First-principles data

At the r²SCAN level, tetragonal Al5CuPtCo in P4mm shows an E_form of -0.4 eV per atom.
According to GGA-PBEsol, tetragonal AgPt5 in P4/mmm (biaxially strained by +0.8% in the (100) plane) has a density of states within about 0.2 eV of the Fermi energy of 1.431 states/eV per atom, an energy relative to the unstrained structure of 2.162 meV atom⁻¹ and a mean biaxial stress (tension positive) of 2.818 GPa.
According to rev-vdW-DF2, β-gallium(II) sulfide (uniaxially strained by +1.5% along [11-20], zero transverse strain) has a hole effective mass (harmonic mean over directions) of 0.374 mₑ, an energy relative to the unstrained structure of 1.408 meV atom⁻¹ and a σ (uniaxial, tension positive) of 1.603 GPa.
According to vdW-DF2, hexagonal VMo3S8 in P-6m2 (biaxially strained by +1.5% in the (0001) plane) has a density of states within about 0.4 eV of the Fermi energy of 0.162 states/eV per atom, a spin polarization ratio near the Fermi energy of -16.31 %, a largest local spin magnetic moment μ_spin of 1.118 μ_B, an energy relative to the unstrained structure of 5.844 meV atom⁻¹ and a mean biaxial stress (tension positive) of 2.989 GPa.
At the r²SCAN level, monoclinic Cd2Sn2Se3Te in C2/m (under 0.5 GPa) shows an atomic volume of 26 Å³/atom.
At the r²SCAN0 level, trigonal Zn2Cd6Se5Te3 in P3m1 shows a computed minimum direct band gap of 1.805 eV.
At the DFT-LDA level, cubic In2Sc6N in Fm-3m shows a density of states within about 0.2 eV of the Fermi energy of 0.933 states/eV per atom.
At the r²SCAN level, trigonal HfW2S2Se4 in P3m1 shows a density of states within about 0.2 eV of the Fermi energy of 0.094 states/eV per atom.
According to mBEEF, monoclinic Al3InN2As2 in Cm (remark: doubtful: the average over energy may be far from the value at the Fermi level itself, and can even change the other way) has a density of states within about 0.2 eV of the Fermi energy of 0.045 states/eV per atom.
According to HSE12, rhombohedral ScKTe2 in R-3m (with the lattice vectors of RbScTe2) has a computed band gap of 1.9 eV.
According to SevenNet-l3i5 (machine-learned potential), orthorhombic Cu7Pt5 in Cmmm (remark: without LO-TO splitting) has a highest optical phonon frequency at Γ of 203 cm-1.
At the SCAN+rVV10 level, cubic IrTiLiSi in F-43m shows an electron effective mass of 0.69 mₑ.
At the HSE12 level, monoclinic In2TlNaICl3 in Pm shows a computed band gap of 2.4 eV.
At the r²SCAN level, monoclinic AuAgK2Te2 in C2/m shows a computed minimum direct band gap of 2.443 eV.
At the MACE-MPA-0 (machine-learned potential) level, monoclinic La4PTe2S in P2/m (remark: without LO-TO splitting) shows a highest optical phonon frequency at Γ of 234 cm-1.
According to GGA-PBEsol, monoclinic WLaSr2O6 in C2/m (biaxially strained by -1% in the (001) plane) has an atomic volume of 15 Å³/atom.